First-principles data

We ran GGA-PBEsol on cubic In27As26I (space group F-43m) and found that its volume is 28.9 Å³/atom.

We ran HSE on monoclinic ScBiO4 (space group P2/c) and found that its computed band gap is 2.60 eV.